Calculated properties

crystal, system, theory, result
the second transition state in the aqueous cleavage of the Si-N bond of Si(OH)3-NHSi(OH)3 (a cluster model of silicon nitride) by HF with HCl, "3 further explicit waters, etchant at 1 mol/L, its parts already together, associative path; at this point: Si-N breaks", ωB97M-V/SMD//B3LYP-D4, Wiberg bond index (WBI) for the Si-N bond to the departing group 0.22; charge of the central Si in Knizia's intrinsic atomic orbital scheme 1.94 e; IAO charge q(N) of the leaving atom -1.01 e
the second intermediate in the aqueous cleavage of the Si-N bond of SiF3-N(SiH3)2 (a cluster model of silicon nitride) by water, "1 further explicit water, in pure water, associative path; at this point: adduct", ωB97M-V/SMD//B3LYP-D4, Wiberg bond index (WBI) for the Si-N bond to the departing group 0.40; charge of the central Si in Knizia's intrinsic atomic orbital scheme 2.00 e; IAO charge q(N) of the leaving atom -1.10 e; Wiberg index of the Si–O bond just formed 0.77
"2nd intermediate of H3O⁺-mediated acid hydrolysis of the Si–N bond of Si(NHSiH3)2F–NHSiH3 (cluster model, silicon nitride) in aqueous solution", "3 further explicit waters, etchant at 1 mol/L, associative path; at this point: adduct", ωB97M-V/SMD//B3LYP-D4, Wiberg bond index (WBI) for the Si-N bond to the departing group 0.51; IAO charge q(N) of the leaving atom -0.94 e; Wiberg index of the Si–O bond just formed 0.45
fifth transition state in the aqueous cleavage of the Si-N bond of Si(NH2)2(OH)-NHSiH3 (a cluster model of silicon nitride) by water, "6 further explicit waters, in pure water, associative path; at this point: H transfer", ωB97M-V/SMD//B3LYP-D4, Wiberg bond index (WBI) for the Si-N bond to the departing group 0.44; charge of the central Si in Knizia's intrinsic atomic orbital scheme 1.76 e; IAO charge q(N) of the leaving atom -0.93 e
second transition state in the aqueous cleavage of the Si-N bond of Si(OH)3-NHSi(OH)3 (a cluster model of silicon nitride) by F⁻ with NH4⁺, "3 further explicit waters, etchant at 1 mol/L, its parts already together, associative path; at this point: H transfer", ωB97M-V/SMD//B3LYP-D4, Wiberg bond index (WBI) for the Si-N bond to the departing group 0.51; charge of the central Si in Knizia's intrinsic atomic orbital scheme 1.88 e; IAO charge q(N) of the leaving atom -1.09 e
the first transition state in the aqueous cleavage of the Si-N bond of Si(OSi(OH)3)(OH)2-NHSiH3 (a cluster model of nitride with silica on it) by HO2⁻ (keeping its O-O bond), "3 further explicit waters, etchant at 1 mol/L, associative path; at this point: Si-O forms", ωB97M-V/SMD//B3LYP-D4, Wiberg bond index (WBI) for the Si-N bond to the departing group 0.76; charge of the central Si in Knizia's intrinsic atomic orbital scheme 1.87 e; IAO charge q(N) of the leaving atom -1.20 e; Wiberg bond order (WBO) of the forming silicon–oxygen bond 0.16
second transition state in the aqueous cleavage of the Si-N bond of Si(OH)2F-NHSiH3 (a cluster model of silicon nitride) by F⁻ with NH4⁺, "3 further explicit waters, etchant at 1 mol/L, its parts already together, associative path; at this point: H transfer", ωB97M-V/SMD//B3LYP-D4, Wiberg bond index (WBI) for the Si-N bond to the departing group 0.56; charge of the central Si in Knizia's intrinsic atomic orbital scheme 1.93 e; IAO charge q(N) of the leaving atom -1.04 e
the second intermediate in the aqueous cleavage of the Si-N bond of Si(NHSiH3)(NH2)2-NH2 (a cluster model of silicon nitride) by H3PO4, "3 further explicit waters, etchant at 1 mol/L, associative path; at this point: adduct", ωB97M-V/SMD//B3LYP-D4, Wiberg bond index (WBI) for the Si-N bond to the departing group 0.75; IAO charge q(N) of the leaving atom -0.99 e; Wiberg index of the Si–O bond just formed 0.42
intermediate in the aqueous cleavage of the Si-N bond of SiCl(OH)2-NHSiH3 (a cluster model of nitride with leftover Cl) by H3PO4 with H3O⁺, "3 further explicit waters, etchant at 1 mol/L, its parts already together, associative path; at this point: adduct", ωB97M-V/SMD//B3LYP-D4, Wiberg bond index (WBI) for the Si-N bond to the departing group 0.47; charge of the central Si in Knizia's intrinsic atomic orbital scheme 1.77 e; IAO charge q(N) of the leaving atom -0.94 e
aqueous-phase TS2 for Si-N bond dissociation of the silicon nitride cluster Si(NH2)2F-N(SiH3)2 by OH⁻ accompanied by N(CH3)4⁺, "3 further explicit waters, etchant at 1 mol/L, its parts already together, associative path; at this point: Si-N breaks and H transfer", ωB97M-V/SMD//B3LYP-D4, Wiberg bond index (WBI) for the Si-N bond to the departing group 0.16; charge of the central Si in Knizia's intrinsic atomic orbital scheme 1.86 e; IAO charge q(N) of the leaving atom -1.37 e
the first intermediate in the aqueous cleavage of the Si-N bond of Si(NH2)(OH)2-N(SiH3)2 (a cluster model of silicon nitride) by H3PO4 with H3O⁺, "3 further explicit waters, etchant at 1 mol/L, its parts already together, associative path; at this point: adduct", ωB97M-V/SMD//B3LYP-D4, Wiberg bond index (WBI) for the Si-N bond to the departing group 0.68; charge of the central Si in Knizia's intrinsic atomic orbital scheme 1.81 e; IAO charge q(N) of the leaving atom -1.35 e
third intermediate in the aqueous cleavage of the Si-N bond of Si(OSi(OH)3)(OH)2-NHSiH3 (a cluster model of nitride with silica on it) by F⁻ with NH4⁺, "3 further explicit waters, etchant at 1 mol/L, its parts already together, associative path; at this point: adduct", ωB97M-V/SMD//B3LYP-D4, Wiberg bond index (WBI) for the Si-N bond to the departing group 0.33; charge of the central Si in Knizia's intrinsic atomic orbital scheme 1.86 e; IAO charge q(N) of the leaving atom -0.94 e; Wiberg index of the Si–F bond just formed 0.47